Relaxed structures from a DFT study of interstitial Pd in Ga7AlAs8 (F-43m)

They can include metastable forms and reference structures, such as a clean host or a free molecule. Learned potentials proposed many of the starting structures, and made any amorphous part.

A periodic cell (Al4As32Ga28Pd, charge +2), relaxed in r2SCAN with forces of up to 0.16 eV/Å left:
65
Lattice="0 11.3396 0 -11.3396 0 0 0 0 11.3396" pbc="T T T"
Al -0.008 5.673 0.008
Ga -8.455 8.481 0.013
Al -5.664 11.336 0.007
As -4.253 4.141 1.238
As -7.141 1.399 1.393
As -9.939 4.25 1.401
As -7.055 7.056 1.449
As -1.44 7.105 1.4
As -9.902 9.894 1.407
As -4.253 9.93 1.411
As -1.369 1.371 1.453
Ga -8.533 0.002 2.838
Ga -5.646 2.736 2.782
Ga -11.306 2.839 2.843
Ga -8.543 5.674 2.83
Ga -11.334 8.504 2.822
Ga -2.84 11.326 2.837
Ga -2.75 5.707 2.875
Ga -5.67 8.562 2.85
Pd -5.158 5.215 3.269
As -1.382 9.948 4.23
As -9.929 1.417 4.268
As -4.252 1.394 4.254
As -7.202 4.213 4.261
As -1.414 4.24 4.259
As -9.944 7.098 4.253
As -7.122 9.947 4.252
As -4.278 7.253 4.372
Al -11.334 0.006 5.686
Ga -2.849 2.838 5.666
Ga -11.309 5.656 5.67
Al -5.656 5.685 5.737
Ga -8.511 8.515 5.664
Ga -2.666 8.552 5.74
Ga -5.659 11.321 5.662
Ga -8.509 2.752 5.75
As -7.05 1.38 7.125
As -1.429 1.424 7.075
As -9.916 4.239 7.086
As -4.249 4.245 7.101
As -1.371 7.049 7.13
As -7.129 7.09 7.088
As -9.925 9.923 7.093
As -4.249 9.904 7.079
Ga -2.814 0.007 8.505
Ga -11.331 2.823 8.488
Ga -5.651 2.842 8.521
Ga -8.529 5.68 8.51
Ga -2.845 5.664 8.514
Ga -11.301 8.507 8.534
Ga -5.662 8.494 8.49
Ga -8.497 11.323 8.518
As -9.934 1.404 9.914
As -4.257 1.416 9.939
As -7.121 4.246 9.893
As -1.384 4.266 9.887
As -4.261 7.089 9.909
As -7.077 9.911 9.918
As -1.424 9.917 9.919
As -9.917 7.087 9.955
Ga -8.518 2.843 11.321
Ga -2.666 2.757 11.285
Ga -5.674 5.653 11.287
Ga -2.854 8.513 11.328
Ga -11.307 11.306 11.338

A periodic cell (Al4As32Ga28Pd, charge +2, atomic moments summing to 1.4 μB), relaxed in r2SCAN:
65
Lattice="0 11.3396 0 -11.3396 0 0 0 0 11.3396" pbc="T T T"
As -7.13 1.371 1.376
As -1.405 1.412 1.403
As -9.914 4.247 1.417
As -4.25 4.249 1.383
As -7.091 7.096 1.403
As -1.376 7.124 1.375
As -9.917 9.923 1.407
As -4.252 9.921 1.418
Ga -5.741 2.766 2.743
Ga -11.323 2.82 2.81
Ga -8.503 5.69 2.811
Ga -2.764 5.74 2.76
Ga -11.317 8.525 2.832
Ga -5.676 8.506 2.812
Ga -8.515 11.331 2.841
Ga -2.808 11.336 2.809
As -9.93 1.408 4.258
As -4.255 1.396 4.256
As -7.106 4.246 4.259
Pd -4.26 4.235 4.272
As -1.385 4.25 4.25
As -9.915 7.087 4.255
As -4.263 7.091 4.264
As -7.086 9.916 4.252
As -1.418 9.921 4.253
Ga -8.507 2.816 5.681
Ga -2.74 2.763 5.743
Ga -11.327 5.694 5.682
Al -5.736 5.724 5.738
Ga -8.509 8.52 5.674
Ga -2.813 8.506 5.678
Al -11.323 11.317 5.673
Ga -5.683 11.338 5.683
As -7.101 1.399 7.103
As -1.374 1.369 7.133
As -4.258 4.246 7.107
As -9.921 4.25 7.087
As -7.123 7.117 7.124
As -1.404 7.097 7.093
As -9.92 9.917 7.091
As -4.252 9.916 7.086
Ga -11.317 2.836 8.515
Ga -5.678 2.817 8.508
Ga -8.515 5.673 8.516
Ga -2.811 5.688 8.503
Ga -11.327 8.508 8.508
Ga -5.674 8.522 8.511
Ga -8.512 11.327 8.512
Ga -2.842 11.33 8.517
As -9.92 1.41 9.922
As -4.258 1.406 9.93
As -7.087 4.25 9.922
As -1.415 4.247 9.914
As -9.926 7.088 9.925
As -4.254 7.087 9.914
As -7.092 9.918 9.921
As -1.407 9.924 9.918
Ga -8.514 2.836 11.32
Ga -2.812 2.821 11.321
Al -11.32 5.659 11.321
Ga -5.679 5.693 11.326
Ga -8.507 8.508 11.327
Ga -2.832 8.526 11.317
Ga -11.332 11.337 11.333
Al -5.672 11.317 11.325

A periodic cell (Al4As32Ga28Pd, charge +4), relaxed in r2SCAN with forces of up to 0.11 eV/Å left:
65
Lattice="0 11.3396 0 -11.3396 0 0 0 0 11.3396" pbc="T T T"
Ga -8.517 2.813 0.029
Al -11.335 5.656 0.019
Ga -2.837 8.498 0.007
Al -5.677 11.337 0.018
As -7.111 1.382 1.425
As -1.418 1.403 1.432
As -4.243 4.082 1.421
As -9.952 4.218 1.423
As -7.256 7.09 1.419
As -1.406 7.093 1.408
As -9.932 9.915 1.433
As -4.239 9.93 1.41
Pd -5.214 6.125 2.385
Ga -8.522 0.001 2.836
Ga -2.843 0.005 2.837
Ga -11.333 2.812 2.836
Ga -2.713 5.673 2.843
Ga -11.331 8.489 2.836
Ga -5.661 8.622 2.842
Ga -5.705 2.755 2.865
Ga -8.58 5.625 2.864
As -7.085 4.249 4.242
As -1.382 9.951 4.222
As -9.926 1.408 4.271
As -4.26 1.381 4.274
As -1.423 4.207 4.291
As -9.952 7.074 4.273
As -7.128 9.91 4.291
As -4.238 7.094 4.426
Al -11.328 0.005 5.686
Ga -8.504 2.831 5.668
Ga -2.86 2.813 5.689
Al -5.703 5.627 5.733
Ga 0.001 5.669 5.686
Ga -8.518 8.468 5.689
Ga -2.717 8.616 5.714
Ga -5.667 11.334 5.686
As -7.101 1.409 7.09
As -1.424 1.409 7.093
As -9.926 4.234 7.09
As -4.258 4.225 7.112
As -7.106 7.071 7.112
As -1.415 7.068 7.104
As -9.923 9.908 7.091
As -4.267 9.918 7.103
Ga -8.512 0.003 8.493
Ga -2.815 0.002 8.507
Ga -11.331 2.823 8.494
Ga -5.662 2.816 8.503
Ga -8.519 5.671 8.504
Ga -2.848 5.661 8.492
Ga -11.332 8.521 8.508
Ga -5.674 8.484 8.492
As -9.928 1.407 9.928
As -4.276 1.395 9.924
As -7.125 4.209 9.93
As -1.391 4.277 9.89
As -9.941 7.058 9.923
As -4.241 7.093 9.912
As -7.057 9.943 9.888
As -1.427 9.909 9.93
Ga -2.731 2.786 11.22
Ga -5.67 5.669 11.223
Ga -8.551 8.605 11.218
Ga 0.001 11.335 11.321

A periodic cell (Al4As32Ga28Pd), relaxed in r2SCAN with forces of up to 0.11 eV/Å left:
65
Lattice="0 11.3396 0 -11.3396 0 0 0 0 11.3396" pbc="T T T"
Ga -8.472 8.468 0.015
Ga -11.317 11.321 0.001
As -4.178 4.236 1.264
As -7.137 1.398 1.367
As -1.386 1.382 1.439
As -9.934 4.257 1.406
As -7.058 7.056 1.444
As -1.382 7.147 1.365
As -9.897 9.905 1.412
As -4.256 9.934 1.405
Ga -8.516 0.002 2.838
Ga -5.707 2.723 2.768
Ga -11.314 2.827 2.84
Ga -8.53 5.668 2.843
Ga -2.72 5.728 2.772
Ga -11.332 8.528 2.835
Ga -5.66 8.526 2.84
Ga -2.831 11.317 2.84
Pd -4.886 4.861 3.6
As -4.261 1.383 4.239
As -1.383 4.265 4.235
As -7.096 9.933 4.247
As -9.928 1.398 4.268
As -7.218 4.236 4.31
As -9.935 7.104 4.25
As -4.227 7.197 4.292
As -1.408 9.922 4.262
Ga -2.879 2.885 5.625
Al -0.024 0.014 5.678
Ga -8.519 2.764 5.728
Ga -11.317 5.662 5.671
Al -5.73 5.711 5.745
Ga -8.525 8.531 5.664
Ga -2.768 8.51 5.726
Ga -5.659 11.317 5.67
As -7.062 1.385 7.112
As -1.449 1.452 7.054
As -9.916 4.241 7.093
As -4.272 4.274 7.108
As -7.125 7.135 7.109
As -1.384 7.064 7.117
As -9.938 9.941 7.089
As -4.239 9.915 7.091
Ga -2.832 0.015 8.483
Ga -5.655 2.831 8.516
Ga -0.015 2.838 8.484
Ga -8.511 5.673 8.501
Ga -2.834 5.662 8.517
Ga -11.315 8.503 8.521
Ga -5.669 8.521 8.504
Ga -8.504 11.328 8.515
As -9.938 1.416 9.905
As -4.25 1.394 9.922
As -1.41 4.241 9.918
As -7.091 4.256 9.905
As -9.914 7.075 9.939
As -4.253 7.101 9.908
As -7.088 9.914 9.933
As -1.408 9.939 9.904
Ga -2.766 2.754 11.308
Ga -8.529 2.855 11.306
Ga -5.659 5.667 11.31
Al -0.005 5.661 11.328
Ga -2.842 8.536 11.309
Al -5.673 11.334 11.33

A periodic cell (Al4As32Ga28Pd, charge +1, atomic moments summing to 0.7 μB), relaxed in r2SCAN:
65
Lattice="0 11.3396 0 -11.3396 0 0 0 0 11.3396" pbc="T T T"
Al -0.007 5.666 0.001
Ga -8.46 8.48 0.008
Al -5.667 11.335 0
As -4.225 4.156 1.241
As -7.126 1.396 1.395
As -1.374 1.375 1.439
As -9.939 4.247 1.403
As -7.054 7.057 1.445
As -1.418 7.106 1.4
As -9.898 9.897 1.411
As -4.251 9.933 1.41
Ga -8.525 0 2.838
Ga -11.316 2.831 2.842
Ga -5.661 2.751 2.785
Ga -8.547 5.668 2.833
Ga -2.75 5.697 2.848
Ga -11.334 8.511 2.829
Ga -2.837 11.33 2.837
Ga -5.668 8.558 2.851
Pd -5.16 5.213 3.277
As -1.389 9.944 4.243
As -9.931 1.406 4.267
As -4.25 1.401 4.251
As -7.213 4.211 4.284
As -1.403 4.244 4.258
As -9.939 7.098 4.255
As -7.114 9.943 4.257
As -4.251 7.251 4.358
Al -11.338 0.003 5.686
Ga -8.527 2.752 5.746
Ga -2.845 2.842 5.665
Ga -11.318 5.659 5.672
Al -5.668 5.688 5.726
Ga -8.512 8.512 5.669
Ga -2.699 8.557 5.746
Ga -5.661 11.327 5.664
As -7.059 1.384 7.117
As -1.426 1.422 7.079
As -9.92 4.241 7.092
As -4.253 4.25 7.098
As -7.118 7.094 7.094
As -1.375 7.061 7.125
As -9.924 9.923 7.095
As -4.247 9.918 7.09
Ga -2.818 0.001 8.505
Ga -11.336 2.825 8.493
Ga -5.657 2.836 8.514
Ga -8.521 5.674 8.506
Ga -2.84 5.663 8.509
Ga -11.303 8.502 8.534
Ga -5.666 8.502 8.495
Ga -8.501 11.326 8.516
As -9.927 1.409 9.918
As -4.254 1.403 9.924
As -7.11 4.245 9.899
As -1.392 4.256 9.897
As -4.253 7.092 9.908
As -7.078 9.915 9.922
As -1.414 9.915 9.923
As -9.911 7.079 9.951
Ga -2.7 2.745 11.275
Ga -8.514 2.84 11.327
Ga -5.668 5.651 11.288
Ga -2.846 8.511 11.332
Ga -11.308 11.308 11.338

A periodic cell (Al4As32Ga28Pd, charge +3, atomic moments summing to 0.7 μB), relaxed in r2SCAN with forces of up to 0.10 eV/Å left:
65
Lattice="0 11.3396 0 -11.3396 0 0 0 0 11.3396" pbc="T T T"
Ga -8.524 2.807 0.019
Al -11.337 5.661 0.017
Ga -2.84 8.494 0.006
Al -5.674 11.337 0.016
As -7.116 1.38 1.417
As -1.411 1.395 1.431
As -4.259 4.081 1.396
As -9.954 4.215 1.415
As -7.254 7.072 1.392
As -1.409 7.091 1.411
As -9.939 9.925 1.432
As -4.241 9.926 1.41
Pd -5.21 6.124 2.383
Ga -8.521 0.001 2.841
Ga -2.842 0.004 2.838
Ga -11.333 2.811 2.839
Ga -11.331 8.492 2.837
Ga -5.706 2.757 2.856
Ga -8.58 5.627 2.854
Ga -2.73 5.695 2.869
Ga -5.636 8.601 2.863
As -7.08 4.255 4.234
As -1.381 9.953 4.226
As -9.922 1.41 4.268
As -4.262 1.383 4.269
As -1.431 4.203 4.274
As -9.952 7.072 4.268
As -7.126 9.898 4.272
As -4.22 7.105 4.434
Al -11.325 0.008 5.688
Ga -8.5 2.837 5.666
Ga -2.86 2.813 5.69
Al -5.694 5.637 5.727
Ga -0.004 5.662 5.68
Ga -8.518 8.47 5.688
Ga -2.713 8.626 5.734
Ga -5.673 11.33 5.68
As -7.099 1.409 7.083
As -1.425 1.407 7.092
As -9.926 4.236 7.086
As -4.261 4.225 7.107
As -7.106 7.071 7.107
As -1.412 7.066 7.101
As -9.924 9.906 7.09
As -4.269 9.924 7.103
Ga -8.51 0.003 8.492
Ga -2.822 0.006 8.517
Ga -11.333 2.825 8.494
Ga -5.66 2.814 8.508
Ga -8.519 5.674 8.509
Ga -2.849 5.661 8.495
Ga -11.329 8.513 8.515
Ga -5.674 8.485 8.495
As -9.935 1.399 9.919
As -4.266 1.405 9.935
As -7.13 4.201 9.916
As -1.391 4.275 9.891
As -9.929 7.069 9.935
As -4.247 7.087 9.908
As -7.06 9.945 9.889
As -1.429 9.905 9.925
Ga -5.68 5.66 11.234
Ga -2.722 2.795 11.256
Ga -8.541 8.616 11.256
Ga -0.005 11.331 11.329

A periodic cell (Al4As32Ga28Pd, charge +2), relaxed in r2SCAN:
65
Lattice="0 11.3396 0 -11.3396 0 0 0 0 11.3396" pbc="T T T"
Ga -5.647 5.666 0.003
As -1.456 1.324 1.229
As -7.119 1.425 1.394
As -4.243 4.239 1.425
As -9.944 4.284 1.381
As -7.092 7.078 1.395
As -1.429 7.111 1.404
As -9.893 9.896 1.436
As -4.325 9.901 1.379
Ga -8.485 0.009 2.834
Ga -11.225 2.854 2.836
Ga -5.723 2.853 2.812
Ga -8.509 5.68 2.817
Ga -2.863 5.745 2.83
Ga -5.707 8.502 2.829
Ga -0.007 8.501 2.829
Ga -2.829 11.222 2.76
Pd -2.268 2.323 3.338
As -7.118 4.27 4.24
As -9.902 7.116 4.234
As -1.425 9.905 4.239
As -9.918 1.409 4.258
As -4.379 1.4 4.254
As -1.446 4.435 4.337
As -4.298 7.118 4.251
As -7.093 9.932 4.252
Al -5.704 5.693 5.649
Ga -2.84 8.502 5.649
Al -0.036 0.016 5.651
Ga -8.484 2.834 5.66
Ga -11.201 5.728 5.735
Ga -8.508 8.53 5.672
Ga -5.686 11.275 5.735
Ga -2.819 2.913 5.779
As -7.094 1.413 7.076
As -1.423 1.428 7.098
As -9.894 4.23 7.111
As -4.323 4.284 7.098
As -7.105 7.106 7.082
As -1.434 7.087 7.074
As -9.95 9.941 7.064
As -4.232 9.902 7.107
Ga -2.839 0.022 8.506
Ga -5.707 2.841 8.504
Ga -0.007 2.838 8.508
Ga -8.491 5.691 8.514
Ga -2.834 5.675 8.492
Ga -11.32 8.514 8.495
Ga -5.676 8.505 8.503
Ga -8.509 11.335 8.478
As -9.901 1.431 9.89
As -4.302 1.415 9.887
As -7.091 4.272 9.927
As -1.429 4.262 9.894
As -9.942 7.088 9.918
As -4.261 7.092 9.912
As -7.107 9.923 9.9
As -1.434 9.933 9.917
Al -5.704 0.017 11.313
Ga -2.864 2.838 11.262
Ga -8.509 2.852 11.326
Al -0.04 5.687 11.319
Ga -8.491 8.493 11.319
Ga -2.832 8.514 11.33
Ga -11.203 11.278 11.284

A periodic cell (Al4As32Ga28Pd, charge +2), relaxed in r2SCAN with forces of up to 0.17 eV/Å left:
65
Lattice="0 11.3396 0 -11.3396 0 0 0 0 11.3396" pbc="T T T"
Al -5.559 0.028 0.064
Al -0.018 5.601 0.069
Ga -8.485 8.575 0.099
As -7.102 1.414 1.399
As -1.441 1.437 1.413
As -9.898 4.229 1.44
As -4.286 4.276 1.387
As -7.097 7.096 1.435
As -1.428 7.084 1.403
As -9.996 9.949 1.419
As -4.222 9.891 1.446
Ga -8.506 0.011 2.816
Ga -2.826 0.015 2.845
Ga -11.336 2.832 2.836
Ga -5.665 2.851 2.818
Ga -8.511 5.685 2.843
Ga -2.845 5.672 2.809
Ga -5.67 8.504 2.846
Ga -0.047 8.512 2.831
As -9.941 1.41 4.249
As -4.277 1.428 4.24
As -1.443 4.249 4.229
As -9.97 7.095 4.217
As -4.246 7.086 4.232
As -7.105 9.933 4.221
As -7.1 4.268 4.25
As -1.428 9.939 4.257
Ga -5.71 0.025 5.642
Ga -8.506 2.847 5.649
Al -5.559 5.61 5.643
Ga -0.032 5.694 5.637
Ga -8.538 8.519 5.606
Ga -2.826 2.823 5.659
Ga -2.851 8.518 5.651
Al -11.334 11.329 5.678
As -7.118 7.02 6.904
As -9.999 4.236 7.046
As -4.284 9.956 7.046
As -7.106 1.445 7.07
As -1.428 1.407 7.07
As -4.223 4.221 7.115
As -1.451 7.101 7.063
As -9.917 9.916 7.094
Ga -8.49 5.551 8.429
Ga -2.852 0.014 8.488
Ga -8.537 0.071 8.493
Ga -5.669 2.818 8.503
Ga -0.048 2.836 8.498
Ga -2.817 5.678 8.502
Ga -5.581 8.535 8.502
Ga -0.037 8.525 8.484
Pd -7.938 7.951 9.039
As -4.246 1.43 9.92
As -9.969 1.451 9.915
As -7.094 4.226 9.909
As -1.425 4.267 9.92
As -10.055 7.059 9.928
As -4.253 7.088 9.917
As -1.453 9.941 9.904
As -7.11 10.096 9.979
Ga -0.031 0.027 11.314
Ga -8.51 2.827 11.325
Ga -2.844 2.859 11.333
Ga -5.706 5.696 11.311
Ga -2.818 8.504 11.331

A periodic cell (Al4As32Ga28Pd, charge +1, atomic moments summing to 0.7 μB), relaxed in r2SCAN with forces of up to 0.22 eV/Å left:
65
Lattice="0 11.3396 0 -11.3396 0 0 0 0 11.3396" pbc="T T T"
As -4.069 9.861 1.349
As -1.384 1.431 1.401
As -7.127 1.574 1.354
As -9.91 4.253 1.413
As -4.224 4.265 1.404
As -7.072 7.079 1.403
As -1.394 7.074 1.412
As -9.911 9.917 1.405
Pd -6.034 10.945 2.443
Ga -8.54 0.04 2.798
Ga -11.314 2.833 2.822
Ga -5.667 2.887 2.821
Ga -8.479 5.664 2.821
Ga -2.818 5.672 2.822
Ga -5.599 8.441 2.791
Ga -11.329 8.509 2.821
Ga -2.76 11.324 2.815
As -4.264 1.383 4.214
As -1.406 4.242 4.242
As -9.939 7.05 4.225
As -9.912 1.421 4.274
As -7.077 4.269 4.264
As -4.224 7.076 4.275
As -1.383 9.912 4.263
As -7.118 9.863 4.391
Ga -2.83 2.807 5.627
Ga -8.484 2.841 5.668
Al -5.658 5.665 5.675
Ga 0 5.652 5.665
Ga -8.575 8.406 5.709
Ga -2.807 8.505 5.669
Al -11.323 11.327 5.675
Ga -5.661 11.333 5.708
As -7.073 1.432 7.1
As -1.417 1.406 7.061
As -4.238 4.225 7.052
As -9.909 4.253 7.083
As -7.073 7.076 7.088
As -1.397 7.08 7.087
As -9.907 9.914 7.086
As -4.223 9.914 7.098
Ga -2.821 0.006 8.5
Ga -5.636 2.831 8.501
Ga -0.012 2.834 8.461
Ga -2.822 5.634 8.457
Ga -8.497 5.677 8.496
Ga -11.311 8.497 8.496
Ga -5.664 8.509 8.489
Ga -8.482 11.331 8.486
As -9.946 1.394 9.875
As -4.232 1.414 9.93
As -1.404 4.249 9.905
As -7.064 4.266 9.891
As -4.259 7.042 9.872
As -9.909 7.081 9.925
As -7.071 9.923 9.915
As -1.385 9.923 9.895
Ga -8.579 2.896 11.205
Ga -2.752 8.398 11.204
Ga -2.815 2.838 11.326
Al -11.327 5.657 11.32
Ga -5.659 5.66 11.334
Ga -8.486 8.506 11.326
Ga -11.331 11.333 11.334
Al -5.655 11.335 11.309

A periodic cell (Al4As32Ga28Pd, charge +1, atomic moments summing to 0.7 μB), relaxed in r2SCAN with forces of up to 0.10 eV/Å left:
65
Lattice="0 11.3396 0 -11.3396 0 0 0 0 11.3396" pbc="T T T"
Pd -8.951 0.489 0.444
As -1.43 1.422 1.395
As -9.929 4.269 1.405
As -4.233 4.281 1.396
As -7.074 7.073 1.4
As -1.421 7.092 1.41
As -9.964 9.788 1.425
As -4.242 9.908 1.394
As -6.912 1.47 1.484
Ga -2.845 0.005 2.801
Ga -11.332 2.831 2.809
Ga -8.51 5.689 2.814
Ga -2.828 5.682 2.828
Ga -5.652 8.498 2.808
Ga -8.443 0.048 2.9
Ga -5.606 2.977 2.916
Ga -0.079 8.485 2.899
As -4.248 1.418 4.24
As -1.414 4.246 4.228
As -9.93 7.087 4.237
As -4.258 7.08 4.245
As -7.073 9.889 4.243
As -9.932 1.421 4.254
As -7.116 4.298 4.277
As -1.453 9.95 4.263
Ga -5.667 0.007 5.646
Ga -0.009 5.676 5.641
Al -0.004 0.005 5.662
Ga -8.511 2.833 5.661
Ga -2.833 2.851 5.657
Al -5.676 5.698 5.684
Ga -8.508 8.492 5.655
Ga -2.851 8.505 5.66
As -9.92 4.279 7.049
As -9.932 9.903 7.044
As -7.078 1.419 7.054
As -1.422 1.422 7.074
As -4.256 4.258 7.07
As -7.088 7.109 7.09
As -1.43 7.08 7.063
As -4.257 9.93 7.073
Ga -0.083 2.967 8.436
Ga -8.52 11.338 8.429
Ga -2.836 0.014 8.488
Ga -5.658 2.828 8.479
Ga -8.504 5.677 8.482
Ga -2.865 5.698 8.489
Ga -11.333 8.492 8.468
Ga -5.69 8.548 8.502
As -10.001 1.442 9.739
As -4.255 1.41 9.904
As -7.071 4.255 9.883
As -1.46 4.292 9.931
As -9.938 7.062 9.891
As -4.276 7.109 9.902
As -1.433 9.884 9.881
As -7.124 9.952 9.928
Al -5.648 0 11.338
Ga -0.078 0.014 11.271
Ga -2.851 2.83 11.323
Ga -8.491 2.918 11.324
Ga -5.666 5.673 11.317
Al -0.009 5.685 11.335
Ga -8.509 8.453 11.312
Ga -2.838 8.492 11.327

A periodic cell (Al4As32Ga28Pd), relaxed in r2SCAN with forces of up to 0.18 eV/Å left:
65
Lattice="0 11.3396 0 -11.3396 0 0 0 0 11.3396" pbc="T T T"
Ga -8.526 2.771 0.037
Ga -2.818 2.817 0.007
Al -11.327 5.623 0.014
Ga -5.632 5.676 0.046
Ga -8.492 8.496 0.005
Ga -2.832 8.466 0.017
Ga -11.331 11.327 0.021
Al -5.667 11.303 0.019
Pd -8.807 5.929 0.371
As -7.066 1.382 1.437
As -1.422 1.389 1.442
As -4.231 4.222 1.436
As -1.402 7.058 1.42
As -9.916 9.899 1.428
As -4.232 9.906 1.433
As -10.018 4.066 1.497
As -6.932 7.166 1.498
Ga -5.656 2.81 2.847
Ga -2.827 5.662 2.841
Ga -11.333 8.479 2.839
Ga -8.503 11.323 2.843
Ga -2.829 11.316 2.85
Ga -8.496 5.637 2.865
Ga -0.079 2.741 2.966
Ga -5.594 8.579 2.958
As -9.917 1.365 4.298
As -4.246 1.394 4.275
As -7.074 4.222 4.262
As -1.442 4.248 4.301
As -9.916 7.065 4.265
As -4.236 7.057 4.292
As -7.096 9.938 4.308
As -1.409 9.897 4.261
Ga -5.665 0.005 5.717
Ga -8.497 2.813 5.677
Ga -2.846 2.815 5.705
Al -5.667 5.64 5.684
Ga -11.329 5.661 5.688
Ga -8.5 8.469 5.686
Ga -2.827 8.489 5.681
Al -0.008 11.305 5.692
As -7.084 1.42 7.123
As -1.418 1.393 7.101
As -9.919 4.224 7.088
As -4.261 4.233 7.115
As -7.067 7.066 7.091
As -1.419 7.076 7.096
As -9.912 9.909 7.084
As -4.243 9.907 7.104
Ga -2.85 0.003 8.526
Ga -11.338 2.813 8.509
Ga -2.823 5.649 8.511
Ga -8.517 5.669 8.491
Ga -5.661 8.488 8.513
Ga -0.068 8.576 8.471
Ga -8.497 11.315 8.51
Ga -5.673 2.835 8.551
As -9.986 7.121 9.815
As -9.924 1.38 9.918
As -1.409 4.23 9.923
As -4.239 7.064 9.922
As -7.077 9.904 9.924
As -4.264 1.402 9.957
As -7.107 4.257 9.972
As -1.444 9.931 9.958

A periodic cell (Al4As32Ga28Pd), relaxed in r2SCAN with forces of up to 0.16 eV/Å left:
65
Lattice="0 11.3396 0 -11.3396 0 0 0 0 11.3396" pbc="T T T"
Al -11.308 5.698 0.025
Al -5.592 0.075 0.082
As -7.121 1.447 1.441
As -1.34 1.406 1.387
As -9.914 4.256 1.425
As -4.244 4.337 1.372
As -7.093 7.086 1.408
As -1.408 7.095 1.426
As -9.919 9.913 1.407
As -4.22 9.888 1.444
Pd -3.852 1.838 1.816
Ga -11.327 2.829 2.831
Ga -8.51 5.685 2.828
Ga -2.834 5.682 2.833
Ga -11.318 8.496 2.828
Ga -5.67 8.485 2.829
Ga -8.522 11.337 2.83
Ga -5.775 2.917 2.894
Ga -2.763 11.235 2.907
As -1.434 4.234 4.234
As -7.105 9.902 4.233
As -9.924 1.412 4.26
As -4.274 1.392 4.328
As -7.119 4.314 4.313
As -9.926 7.079 4.26
As -4.254 7.084 4.261
As -1.352 9.884 4.313
Al -11.309 0.011 5.709
Ga -8.51 2.822 5.675
Ga -2.836 2.829 5.674
Al -5.652 5.696 5.709
Ga -0.014 5.651 5.653
Ga -8.505 8.498 5.675
Ga -2.842 8.493 5.677
Ga -5.708 11.297 5.674
As -7.093 1.406 7.083
As -1.409 1.425 7.09
As -9.921 4.256 7.075
As -4.239 4.256 7.092
As -7.077 7.113 7.11
As -1.411 7.08 7.077
As -9.892 9.925 7.111
As -4.258 9.912 7.082
Ga -8.473 -0.001 8.535
Ga -11.316 2.827 8.491
Ga -5.671 2.83 8.482
Ga -8.509 5.678 8.495
Ga -2.838 5.686 8.497
Ga -11.329 8.495 8.495
Ga -5.664 8.533 8.535
Ga -2.836 11.335 8.481
As -9.928 1.402 9.921
As -4.23 1.435 9.886
As -7.11 4.231 9.898
As -1.34 4.32 9.875
As -9.906 7.101 9.928
As -4.262 7.08 9.922
As -1.435 9.896 9.898
As -7.023 9.982 9.976
Ga -2.752 2.901 11.213
Ga -8.526 2.83 11.333
Ga -5.715 5.67 11.299
Ga -8.475 8.531 11.325
Ga -2.836 8.483 11.337
Ga -11.338 11.291 11.3

A periodic cell (Al4As32Ga28Pd, charge +3, atomic moments summing to 0.7 μB), relaxed in r2SCAN with forces of up to 0.14 eV/Å left:
65
Lattice="0 11.3396 0 -11.3396 0 0 0 0 11.3396" pbc="T T T"
Ga -8.529 2.773 0
Ga -2.865 8.444 0.003
Al -5.699 11.27 0.019
As -7.098 1.373 1.405
As -1.413 1.393 1.388
As -9.926 4.221 1.396
As -4.254 4.235 1.405
As -1.422 7.042 1.405
As -7.101 7.065 1.379
As -9.919 9.885 1.402
As -4.255 9.874 1.41
Ga -5.672 2.801 2.777
Ga 0 2.831 2.812
Ga -2.825 5.644 2.83
Ga -8.51 5.66 2.788
Ga -5.668 8.458 2.796
Ga -0.001 8.473 2.796
Ga -8.512 11.321 2.813
Ga -2.837 11.318 2.778
As -9.93 1.376 4.224
As -4.241 1.402 4.191
As -1.428 4.206 4.248
As -7.057 4.254 4.182
As -9.93 7.053 4.222
As -4.267 7.055 4.223
As -7.12 9.838 4.233
As -1.391 9.931 4.19
Ga -5.719 0.004 5.492
Ga -8.543 2.913 5.531
Ga -2.762 8.468 5.536
Ga -0.002 5.644 5.623
Al -5.673 5.654 5.643
Ga -2.848 2.785 5.664
Ga -8.527 8.448 5.675
Al -11.328 11.308 5.652
As -4.236 4.257 7.044
As -7.258 1.409 7.066
As -1.39 1.391 7.057
As -9.924 4.23 7.074
As -7.1 7.029 7.07
As -1.416 7.058 7.059
As -4.213 9.73 7.097
As -9.946 9.869 7.062
Pd -5.053 0.573 7.842
Ga -11.326 2.801 8.475
Ga -5.699 2.951 8.456
Ga -8.514 5.645 8.487
Ga -2.834 5.663 8.477
Ga -5.707 8.412 8.514
Ga -11.333 8.452 8.472
Ga -8.572 11.273 8.507
Ga -2.685 11.305 8.524
As -9.947 1.38 9.913
As -7.12 4.212 9.946
As -1.386 4.254 9.864
As -9.923 7.05 9.911
As -4.262 7.024 9.919
As -7.089 9.892 9.887
As -4.228 1.38 10.044
As -1.397 9.828 9.957
Ga -2.761 2.912 11.33
Al -11.335 5.648 11.323
Ga -5.67 5.639 11.336
Ga -8.512 8.489 11.3
Ga -11.336 11.321 11.336
